First-principles data

Within PBEsol+DMFT, NiAg3 [Pmmm] is found to have a largest lasting moment of a d shell in the paramagnet of 0.430 μB, a largest instantaneous moment of a d shell of 0.992 μB and a mass enhancement of the quasiparticles of 2.212.

BaYAgS3 [Cmcm] was studied in LDA, where its bulk modulus equals 63 GPa.

hexagonal Ba<sub>2</sub>Ag<sub>2</sub>AsP [No. 187] was studied in PET-OMat-S (machine-learned potential), where its volume equals 27.6 Å³ per atom.

orthorhombic CdSn<sub>3</sub>O<sub>4</sub> [No. 38] was studied in r2SCAN+rVV10, where its lattice constant a equals 3.866 Å, its lattice constant b equals 7.466 Å, its lattice constant c equals 9.290 Å, its density equals 6.597 g/cm³ and its mean distance to the nearest neighbour equals 2.163 Å.

rhombohedral CaBi<sub>2</sub>O<sub>4</sub> [No. 166] was studied in r2SCAN+rVV10, where its volume equals 18.1 Å³ per atom.

Within HSE, trigonal SnPbSi<sub>2</sub>Se<sub>6</sub> [No. 149] is found to have a computed smallest direct gap of 1.326 eV.

tetragonal Zr<sub>2</sub>HfGeO<sub>8</sub> [No. 82] was studied in r²SCAN, where its density equals 7.120 g/cm³, its mean distance to the nearest neighbour equals 1.937 Å, its lattice constant a equals 5.001 Å, its lattice constant c equals 10.47 Å, its mean distance from Ge to its 4 nearest neighbours equals 1.779 Å and its mean distance from Hf to its 4 nearest neighbours equals 2.024 Å.

hexagonal strontium disilicide (SrSi<sub>2</sub>) [No. 186] was studied in optB88-vdW, where its density of states within about 0.2 eV of the Fermi level equals 0.127 states/eV per atom.

Within r²SCAN, SrInGaSnO6 [R3] (on the lattice of SrAlInSnO6) is found to have a static permittivity of 11.6.

Within r²SCAN, tetragonal Ti<sub>5</sub>Ir [No. 123] is found to have a resistivity times mean free path, ρλ (along c) of 26.27 10⁻¹⁶ Ω m².

Within RPA@r2SCAN, tetragonal Sr<sub>2</sub>SeH<sub>2</sub> [No. 139] is found to have an energy of formation of -1.30 eV per atom.

Within r²SCAN, tetragonal Mg<sub>4</sub>SSe<sub>2</sub>Te [No. 115] is found to have a computed smallest direct gap of 2.757 eV.